Calculated properties

amorphous In-Ga-Zn oxide (In:Ga:Zn = 5:1:3), O atom (bonded to 4 In at 2.07 to 2.47 Å), defect-free, quenched sample 6
functional: HSE06 on r²SCAN geometries
remark: such values missed their lab check; a learned potential made the glass
¹⁷O QCC (C_Q): -3.75 MHz

amorphous 1:2:1 indium-gallium-zinc oxide, O atom (bonded to 1 In and 2 Ga; 3.04 Å from the defect) at interstitial H (charge -1; as H on metal; nearest metals Ga at 1.7 Å, In at 2.1 Å, Zn at 3.5 Å, Ga at 3.6 Å and Ga at 3.8 Å)
functional: LAK on r²SCAN geometries
remark: such values missed their lab check; a learned potential made the glass; usually not the lowest form at this charge; includes a lasting rearrangement of the glass
¹⁷O QCC (C_Q): -3.50 MHz

amorphous 2:1:3 indium-gallium-zinc oxide, O atom (bonded to 1 In and 2 Zn; 3.88 Å from the defect) at an O vacancy (charge 0; the missing O was bonded to 2 In and 1 Zn; nearest metals In at 2.0 Å, Zn at 2.3 Å, In at 2.6 Å, Zn at 2.6 Å and In at 3.0 Å)
functional: HSE06 on r²SCAN geometries
remark: such values missed their lab check; a learned potential made the glass; it may ionize in a larger cell; the sign means little, as η is near 1
¹⁷O QCC (C_Q): -2.30 MHz

amorphous In-Ga oxide (In:Ga = 1:1), O atom (bonded to 1 In and 2 Ga; 2.70 Å from the defect) at interstitial H (charge -1; as H on metal; nearest metals In at 1.8 Å, Ga at 2.9 Å, Ga at 3.0 Å, Ga at 3.2 Å and Ga at 3.3 Å)
functional: HSE06 on r²SCAN geometries
remark: such values missed their lab check; a learned potential made the glass; usually not the lowest form at this charge
¹⁷O QCC (C_Q): 5.29 MHz

amorphous In-Ga-Zn oxide (In:Ga:Zn = 2:3:1), O atom (bonded to 1 In and 2 Ga; 3.99 Å from the defect) at interstitial H (charge -1; as a hydroxyl; nearest metals Ga at 2.1 Å, Ga at 2.3 Å, In at 2.4 Å, Zn at 2.7 Å and Zn at 3.2 Å)
functional: LAK on r²SCAN geometries
remark: such values missed their lab check; a learned potential made the glass; the structure isn't a minimum in HSE06; metals trap two of the electrons, and in HSE06 such forms are almost never as stable as charge +1
¹⁷O QCC (C_Q): 3.70 MHz

Ga-Zn-O in the amorphous phase (Ga:Zn at. ratio 2:1), O atom (bonded to 2 Ga and 1 Zn at 1.82 to 2.06 Å), non-defective cell, melt-quench realization 8
functional: HSE06 on r²SCAN geometries
remark: such values missed their lab check; a learned potential made the glass; the sign means little, as η is near 1
¹⁷O QCC (C_Q): -5.52 MHz

In-Zn-O in the amorphous phase (In:Zn at. ratio 1:3), O atom (bonded to 2 In and 2 Zn; 2.58 Å from the defect) at an O vacancy holding one H (charge -1; as H on metal; the missing O was bonded to 2 In and 2 Zn; nearest metals Zn at 1.9 Å, In at 1.9 Å, Zn at 2.1 Å, In at 2.4 Å and Zn at 2.7 Å)
functional: LAK on r²SCAN geometries
remark: such values missed their lab check; a learned potential made the glass; it may ionize in a larger cell; metals trap two of the electrons, and in HSE06 such forms are almost never as stable as charge +1
¹⁷O QCC (C_Q): 3.41 MHz

amorphous InGaZnO4 quenched at 270 K/ps, O atom (bonded to 2 In, 1 Ga and 1 Zn; 3.98 Å from the defect) at interstitial H (charge +1; as a hydroxyl; nearest metals Zn at 2.3 Å, Zn at 2.6 Å, In at 2.7 Å, Ga at 2.7 Å and Zn at 2.7 Å)
functional: LAK on r²SCAN geometries
remark: such values missed their lab check; a learned potential made the glass
¹⁷O QCC (C_Q): -1.93 MHz